Calculations on orthorhombic bismuth(III) sulfide (Pnma, #62) with r2SCAN+rVV10 yield a free path beyond which half of the heat is carried at 300 K by the Boltzmann equation in r2SCAN of 15.4 nm, a mean lattice thermal conductivity with one isotope of each element at 300 K by the Boltzmann equation in r2SCAN of 1.38 W/(m K), a share of the heat-carrying phonons' scattering that is by four-phonon collisions at 300 K by the Boltzmann equation in r2SCAN of 9.0 % and a lattice thermal conductivity in its best direction at 300 K by the Boltzmann equation in r2SCAN of 2.28 W/(m K). With r²SCAN, we obtain for orthorhombic Ba2In2Se5 (Pbca, #61) a free path beyond which half of the heat is carried at 300 K by the Boltzmann equation in r2SCAN of 27.4 nm and a share of the heat-carrying phonons' scattering that is by four-phonon collisions at 300 K by the Boltzmann equation in r2SCAN of 6.5 %. Calculations on hexagonal strontium hexagallate (P63mc, #186) with r²SCAN yield a free path beyond which half of the heat is carried at 300 K by the Boltzmann equation in r2SCAN of 3.4 nm and a share of the heat-carrying phonons' scattering that is by four-phonon collisions at 300 K by the Boltzmann equation in r2SCAN of 9.8 %. Calculations on rhombohedral PdSnF6 (R-3, #148) with r²SCAN yield a free path beyond which half of the heat is carried at 300 K by the Boltzmann equation in r2SCAN of 21.9 nm and a share of the heat-carrying phonons' scattering that is by four-phonon collisions at 300 K by the Boltzmann equation in r2SCAN of 18.9 %. Calculations on Gd3GaO6 (Cmc21) with r²SCAN yield a free path beyond which half of the heat is carried at 300 K by the Boltzmann equation in r2SCAN of 65.3 nm and a share of the heat-carrying phonons' scattering that is by four-phonon collisions at 300 K by the Boltzmann equation in r2SCAN of 5.6 %.